DFT results

Formula & Case & Method & Remark & Rh-C distance in the transition state (breaking bond) [Å] & Magnitude of the transition state's imaginary frequency (rigid slab) [cm-1] & Net Bader charge on the adsorbate in the transition state [e] & Zero-point correction to the forward barrier [eV] \\
\hline
reaction Rh(C2H4)2(acac)* → Rh(C2H4)(acac)* + C2H4* on Rh(211) precovered with 7.9 O per nm² & 1.78 nm² cell, acac: acetylacetonate & rev-vdW-DF2 & the surface itself rearranges; DFT didn't follow the whole path & 3.16 & 52 & 0.38 & -0.10 \\